DFT results

| Compound | Symmetry | Functional | Average volume per atom [Å³/atom] |
|---|---|---|---|
| trigonal TiAgIn2 | P3m1 | MACE-MPA-0 (machine-learned potential) | 21.1 |